DFT results

Compound  Case  Theory  Remark  Q_Bader (mean, after modification) of surface Al bonded to 1 added Cl [e]  Mean bond distance from surface Al carrying 1 added Cl to its back-bonded N neighbours, intact bonds, after modification [angstrom]
AlN(10-10), with one OH on each top Al and one H on each top N, after adsorbing 8.6 HCl per nm²  0.93 nm² cell  r²SCAN+rVV10  a rebuilt layer, which a real surface needn't reach; the starting surface has a lower form  2.51  1.873